compound  symmetry  case  theory  remark  result
zinc-blende CdS  F-43m  Ga on Cd's site  r2SCAN meta-GGA  -  closest gallium–sulfur distance, charge state +1 2.32 Å; Ga off-site displacement, q = +1 0.01 Å
2H-MoS2  P6_3/mmc, No. 194  Ga substituting for Mo  r2SCAN+rVV10  this charge state isn't settled  closest gallium–sulfur distance, charge state -1 2.43 Å; Ga off-site displacement, q = -1 0.04 Å